Crystal	Symmetry	System	Method	Result
Mg2PbSn2Te5	I4mm	uniaxial [110] strain of +2%	HSE06	V/N 31 Å³ per atom
InSbSeTe2	R3m	at p = 8 GPa	PET-OMAD-S+D3(BJ) (machine-learned potential)	V/N 24 Å³ per atom
Ni2In-type calcium hydride	-	relaxed from Cmcm	B3PW91	calculated minimum direct band gap 3.864 eV; optical transition energy (median) 6.903 eV; relative total energy (P63/mmc phase taken as zero) 0.00 meV atom⁻¹
CoGeRhTi	R3m	-1.6% (0001) biaxial strain	HSE06	max. atomic spin moment ms 1.744 Bohr magnetons
HfNb2O8W	Cmmm	-	PBEsol	E_f -2.6 eV per atom
Hg2SnSiP4	Fmm2	-	PBEsol	energy relative to the ordered I-4 structure 39.16 meV atom⁻¹
MoSiZr	Pnma	+2% biaxial (100) strain at constant perpendicular cell length	r2SCAN	calculated VBM–CBM gap 0.0 eV
AgBiInNi3	P-6m2	-	HSE06	N(E) within ~0.2 eV of EF 0.325 states/eV per atom
PbTa2O6	P4/mmm	-	HLE17	directionally averaged hole effective mass (harmonic mean) 1.244 m_e
TaPtSe4	P2/m	at 0.5 GPa	r2SCAN+D3(BJ)	V/N 22 Å³ per atom
GaO6Y3	Cmc21	+1% (001) biaxial strain	PET-MAD-S 1.6 (machine-learned potential)	strain-induced change in total energy 2.231 meV atom⁻¹; mean in-plane stress σ∥ (positive = tensile) 2.631 GPa
Pb3Zn4Te7	Cm	-	HSE06	V/N 36 Å³ per atom